Calculated properties

ordered Sn0.5Si0.5S2 (I-4) by WC (remark: doubtful: it includes the strain energy of another functional's geometry) => energy of mixing ΔE_mix (reference states: SiS2 and SnS2, both in space group I-42d) -18.86 meV atom⁻¹